First-principles data

When the (10-10) surface of UIrAl (space group P-62m) (17.7 Å film) is calculated with DFT-r2SCAN (remark: doubtful), the electron work function is 3.11 eV. We ran DFT-r2SCAN on the (100) face of InGa₃ (space group I4/mmm, No. 139) (slab thickness = 8.1 Å) and found that its electron work function is 4.20 eV. We ran DFT (LDA) on a neutral chlorine-on-germanium antisite defect in a sheet of Y₂GeCl₂ (periodic cell with 45 atoms) and found that its electron work function is 4.27 eV. We ran DFT-PBEsol on the (101̄0) face of RhAl₆Ge₂ (space group P6̄2m, No. 189) (slab thickness = 11.6 Å) and found that its electron work function is 4.04 eV. We ran DFT-HSE06 on a (001) surface slab of BaMg₂Au (film thickness ~13 Å, plane indexed on the ordered lattice, Li replacing the outermost Mg atoms) and found that its electron work function is 2.78 eV. When the (101) surface of Fe5Co3Pt2 (space group P4/mmm) (10.8 Å film) is calculated with HISS, the electron work function is 4.03 eV. When the (111) surface of L12 ZrAl3 (space group Pm-3m) (9.4 Å film) is calculated with DFT-PBEsol, the electron work function is 4.45 eV. Measurements on ZrAl3 (phase not stated) find a work function of 3.31 eV (1400 K, approximate). When the (110) surface of Ti3Au5 (space group P4/mmm) (12.0 Å film) is calculated with GAM, the electron work function is 4.45 eV. We ran DFT-HSE06 on S substituting for Br (next to 3 Na and 3 Sn) in a sheet of NaSnBr3 (1 in 12) (remark: doubtful) and found that its electron work function is 6.05 eV. We ran DFT-PBEsol on the (100) face of NbRhNi (space group Amm2, No. 38) (slab thickness = 13.5 Å) and found that its electron work function is 4.57 eV. When a (110) surface slab of Ca₂YZn₃ (roughly 8 Å in thickness, outermost Ca sites occupied by Sr) is calculated with rev-vdW-DF2, the electron work function is 3.22 eV. We ran SOGGA on the (100) face of BaMnRhP₂ (space group I4̄m2, No. 119) (slab thickness = 7.8 Å) and found that its electron work function is 3.82 eV. When a sheet of ZrSe5 (space group Cmcm) (1 layer) is calculated with rev-vdW-DF2 (remark: doubtful), the electron work function is 5.21 eV. We ran HSEsol on the (110) face of Sr₂CaMg₃ (space group P4/mmm, No. 123) (slab thickness = 11.5 Å) and found that its electron work function is 2.91 eV. We ran r2SCAN+SOC on the (001) face of CaMg₂Ir (space group Cmcm, No. 63) (slab thickness = 12.0 Å) and found that its electron work function is 3.37 eV. When the (100) face of Rh₃Pd (space group I4/mmm, No. 139) (slab thickness = 3.8 Å) is calculated with DFT-r2SCAN, the electron work function is 5.09 eV. When a (101̄0) surface slab of CoPt₂O₆ (film thickness ~13 Å, plane indexed on the ordered lattice, Se replacing the outermost O atoms) is calculated with HSE03 (remark: doubtful: this k-mesh is coarse for a metal), the electron work function is 5.82 eV. We ran DFT-PBEsol on the (101̄0) face of La₂Cu₃Ga₆ (space group P6̄2m, No. 189) (slab thickness = 19.7 Å) (remark: doubtful: the cells may differ in a second way, such as a distortion that only some of them made, so their differences needn't come from the stated change) and found that its electron work function is 3.62 eV. When the (0001) face of BaPb₃ (space group R3̄m, No. 166) (slab thickness = 22.6 Å) is calculated with optB88-vdW, the electron work function is 3.29 eV. We ran DFT-r2SCAN on the (101̄0) face of Mg₂MnPd₃ (space group P3̄m1, No. 164) (slab thickness = 7.6 Å) (remark: not the ground state) and found that its electron work function is 3.90 eV. We ran HISS on a (100) film of Co2Ge (about 7 Å thick, with Pt for the outermost Co) (remark: doubtful: the run may have ended in a false, metastable or unconverged electronic or spin state) and found that its electron work function is 4.79 eV. When the (110) face of MgSc₃Ni₂ (space group P4/mmm, No. 123) (slab thickness = 6.7 Å) is calculated with r2SCAN+rVV10, the electron work function is 3.55 eV. When the (101̄0) face of Y₄PdZn₂Al (space group R3̄m, No. 166) (slab thickness = 4.3 Å) is calculated with DFT (LDA), the electron work function is 2.63 eV. When a (100) film of HfTaSi (about 11 Å thick (on the ordered crystal's own axes), with Mo for the outermost Ta) is calculated with DFT-HSE06, the electron work function is 4.21 eV.